DFT results

Formula, Space group, Method, Result
Ti8MoIr, #85, DFT (r2SCAN), formation energy -0.3 eV per atom
Mn11SiO24, P2, r2SCAN+U, volume 9 Å³ per atom
Li2PbCl6, P-31c, r2SCAN+rVV10, formation energy -1.4 eV per atom
LiYS2, #8, hybrid DFT (HSE06), computed band gap 1.8 eV
LaCoNi3B4, #2, DFT (PBE), net magnetic moment 0.0 μB per atom
TlFeO2, #155, r2SCAN+U, largest atomic moment 3.67 μB; magnetisation 0.00 T; lead of parallel spins over the best other order -316.2 meV per magnetic atom
Mg2Ni5O4F6, #166, r2SCAN+U, computed band gap 3.7 eV
U2Hf, #191, DFT (r2SCAN), density 17.34 g/cm³; energy above competing phases 79 meV/atom; cohesive energy 5.68 eV/atom; states at Fermi level 1.45 per eV per atom
ThRuI, #164, DFT (r2SCAN), density 7.98 g/cm³; energy above competing phases 35 meV/atom; cohesive energy 5.37 eV/atom; states at Fermi level 0.49 per eV per atom
TlAuI3, #14, r2SCAN+rVV10, net magnetic moment 0.0 μB per atom
Fr2CoO3, #12, r2SCAN+U, formation energy -1.3 eV per atom
K2MnTe2, #122, r2SCAN+rVV10, density 3.73 g/cm³; energy above competing phases 55 meV/atom; cohesive energy 3.08 eV/atom